DFT results

| formula | space group | case | theory | remark | absorption onset (α = 1 μm⁻¹) [eV] |
|---|---|---|---|---|---|
| Cd$_2$AsI | Pmn2$_1$, No. 31 | - | r2SCAN+rVV10 with independent particles and HSE06's gap, where absorption reaches 1 per μm | - | 0.55 |
| Cu4Ge2HI4Br | P-3m1 | - | r2SCAN with independent particles and HSE06's gap, where absorption reaches 1 per μm | - | 1.34 |
| Fe2O3 | Pna21 | - | r2SCAN+U with independent particles and r2SCAN+U's gap, where absorption reaches 1 per μm | by direct transitions alone, 0.22 eV above the indirect gap | 2.43 |
| Tm$_2$CuFeO$_6$ | P2$_1$/c, No. 14 | - | r2SCAN+U with independent particles and r2SCAN+U's gap, where absorption reaches 1 per μm | - | 0.38 |
| TiSi39C40 | Pm | gap: HSE06, wavelength: 589, thickness: 500 | r2SCAN with independent particles and HSE06's gap, where absorption reaches 1 per μm | by direct transitions alone, 0.64 eV above the indirect gap | 3.63 |
| RbBaTiNbO$_6$ | P4mm, No. 99 | - | r2SCAN+rVV10 with independent particles and HSE06's gap, where absorption reaches 1 per μm | by direct transitions alone, 1.42 eV above the indirect gap | 3.55 |
| MgZnGe$_3$Te$_5$ | R3m, No. 160 | - | r2SCAN with independent particles and HSE06's gap, where absorption reaches 1 per μm | by direct transitions alone, 0.07 eV above the indirect gap | 1.46 |
| NaPrS$_2$ | P4/mmm, No. 123 | - | r2SCAN+rVV10 with independent particles and HSE06's gap, where absorption reaches 1 per μm | 1.49 eV above the gap | 2.62 |
| CuScO3 | Pnma | - | r2SCAN+U+rVV10 with independent particles and r2SCAN+U+rVV10's gap, where absorption reaches 1 per μm | by direct transitions alone, 0.04 eV above the indirect gap | 1.40 |
| CuSbTeS | Pnma, No. 62 | - | r2SCAN with independent particles and HSE06's gap, where absorption reaches 1 per μm | by direct transitions alone, 0.08 eV above the indirect gap | 1.01 |
| CuFeO(PO4) | Pnma | gap: own, wavelength: 589, thickness: 30 | r2SCAN+U with independent particles and r2SCAN+U's gap, where absorption reaches 1 per μm | 0.37 eV above the gap | 1.79 |
| Sr$_2$AuO$_3$ | Cmcm, No. 63 | - | r2SCAN with independent particles and HSE06's gap, where absorption reaches 1 per μm | by direct transitions alone, 0.15 eV above the indirect gap | 3.07 |
| Tl$_4$BaS$_7$ | Pmn2$_1$, No. 31 | - | an independent-particle absorption spectrum (r2SCAN+rVV10, shifted to HSE06's gap) | by direct transitions alone, 0.14 eV above the indirect gap | 1.75 |
| ordered Zr$_{0.5}$Ti$_{0.5}$Ta$_2$O$_4$N$_2$ | P-1, No. 2 | gap: own, wavelength: 589, thickness: 500 | r2SCAN with independent particles and r2SCANh's gap, where absorption reaches 1 per μm | by direct transitions alone, 0.25 eV above the indirect gap | 3.63 |
| LiMgAuAl$_2$O$_5$ | P2$_1$/m, No. 11 | - | r2SCAN with independent particles and HSE06's gap, where absorption reaches 1 per μm | 0.62 eV above the gap | 3.13 |
| Rb$_2$Te$_2$ | Pbam, No. 55 | - | r2SCAN+rVV10 with independent particles and HSE06's gap, where absorption reaches 1 per μm | by direct transitions alone, 0.46 eV above the indirect gap | 1.45 |
| Nb$_2$V$_4$O$_9$ | P-3c1, No. 165 | gap: HSE06, wavelength: 633, thickness: 200 | r2SCAN+U with independent particles and HSE06's gap, where absorption reaches 1 per μm | by direct transitions alone, 0.05 eV above the indirect gap | 1.41 |
| Li2ZnIn4Se4S2 | P-3m1 | - | r2SCAN with independent particles and HSE06's gap, where absorption reaches 1 per μm | - | 1.66 |
| ordered In$_{0.5}$Al$_{0.5}$TeI$_{0.5}$Cl$_{0.5}$ | P3m1, No. 156 | - | r2SCAN+rVV10 with independent particles and HSE06's gap, where absorption reaches 1 per μm | 0.50 eV above the gap | 2.66 |
| In$_2$GaSiS$_3$ | P-3m1, No. 164 | - | r2SCAN with independent particles and HSE06's gap, where absorption reaches 1 per μm | - | 1.76 |
| Y2ZnS4 | Fd-3m | - | r2SCAN+rVV10 with independent particles and HSE06's gap, where absorption reaches 1 per μm | 1.39 eV above the gap | 3.01 |
| Tl$_2$BeSiS$_4$ | C2, No. 5 | - | r2SCAN with independent particles and HSE06's gap, where absorption reaches 1 per μm | - | 3.23 |
| Sn4O7 | P42/m | gap: G0W0, wavelength: 589, thickness: 500 | r2SCAN with independent particles and G0W0's gap, where absorption reaches 1 per μm | by direct transitions alone, 1.61 eV above the indirect gap | 3.24 |
| NaN5 | C2/c | gap: HSE06, wavelength: 589, thickness: 500 | r2SCAN+rVV10 with independent particles and HSE06's gap, where absorption reaches 1 per μm | by direct transitions alone, 0.13 eV above the indirect gap | 7.53 |